Computed values

[DFT-r2SCAN] Fe2BaC2 (I4/mmm, tetragonal), (001) biaxial strain, ε = -1.5%: strain component in the direction normal to (001) = 1.087 %
[DFT-r2SCAN] ordered LiCl0.5I0.5 (I-42d, tetragonal), (001) biaxial strain, ε = +3%: strain component in the direction normal to (001) = -4.175 %